Calculations on WVNaO6 (Ima2) with HSE06 yield a calculated electronic band gap of 3.49 eV. With r²SCAN, we obtain for BiPbNb6 (Pm-3) an average volume per atom of 19.2 Å^3/atom. With r²SCAN, we obtain for LiNiGe2 (Pbam) a density of 6.17 g/cm³, an energy above the convex hull of competing phases of 41 meV/atom, an E_coh of 3.74 eV atom⁻¹ and a Fermi-level density of states of 0.27 per eV per atom. With r²SCAN, we obtain for Zr2Mg2C (P-3m1) a net magnetization of 0.00 μB/atom. With r²SCAN, we obtain for BiMn2Sb (P-6m2) a net magnetization of 1.92 μB/atom. With r²SCAN, we obtain for MgLa2Si2Te2 (P3m1) an average volume per atom of 28.5 Å^3/atom. With r²SCAN, we obtain for TaLi6NaO6 (R-3m) a net magnetization of 0.00 μB/atom. Calculations on TiSnO4 (I41md) (temperature: 300) with Boltzmann equation in PET-MAD, on a structure that the potential relaxed and DFT didn't yield a Tr(κ_L)/3 at room temperature (BTE, ML interatomic potential) of 4.92 W/(m K), a MLIP-BTE lattice thermal conductivity κ_L in the best-conducting direction at room temperature of 6.53 W/(m K), a lattice thermal conductivity along the least conductive direction at room temperature (BTE, machine-learned potential) of 4.11 W/(m K), a ratio of largest to smallest principal lattice thermal conductivity at room temperature from the phonon Boltzmann equation with a machine-learnt potential of 1.59, an isotopically pure mean κ_L at room temperature (MLIP, BTE) of 4.94 W/(m K) and a phonon ⟨Γ/ω⟩ at room temperature (MLIP, BTE) of 4.7 %. Calculations on BiRh6SbAs3 (P-6m2) with linear response in PBEsol yield an electron-phonon coupling constant of 0.45. With PBEsol with the coupling to phonons, with spin-orbit coupling, we obtain for BaPb (Cmcm) an electronic specific heat coefficient γ including spin-orbit coupling of 2.21 mJ/(mol K²). With HSE06, we obtain for AlTcSi (C2/m) a calculated smallest direct gap of 1.72 eV. With r²SCAN, we obtain for MgNa2H4 (Fd-3m) a ΔE_f of -0.24 eV atom⁻¹. With r²SCAN, we obtain for beta-gallium(II) sulfide a density of 3.75 g/cm³, an energy above the convex hull of competing phases of -94 meV/atom and an E_coh of 3.67 eV atom⁻¹. In experiments on GaS (P63/mmc), the density is 3.86 g/cm³ (hexagonal (lamellar)). With r2SCAN+rVV10, we obtain for K2Cd3BH4 (P3) a plasma energy (minimum over polarisation directions) of 0.16 eV, a flat-surface solar absorptance of 49 %, a plasmonic figure of merit −ε′/ε″ at 633 nm of 0.05, an optical reflectivity at a wavelength of 633 nm of 45 %, a luminous transmittance in daylight (10 nm film) of 46 % and a polarised reflectance contrast ΔR at 633 nm of 39 points. Calculations on TlPd5CsTe2 (P4/mmm) with r²SCAN yield an electrical resistivity at 300 K of 39.0 μΩ cm. Calculations on AlZnLi2 (F-43m) with r²SCAN yield an intermediate-to-maximum principal plasma frequency ratio of 1.